Calculated properties

AlMe2Cl adsorbed on fluorinated monoclinic HfO2(001), with 7.6 bridging F per nm², coverage 0.95 per nm², intact by r2SCAN+rVV10 (remark: one of several forms of this termination; the surface is metastable, as it has a lower form) -> shortest Cl_ads–Hf_surf bond distance 2.60 Å, shortest Al_ads–O_surf bond distance 1.86 Å, largest change in Al-Cl bond length on adsorption 0.206 Å, largest change in Al-C bond length on adsorption 0.015 Å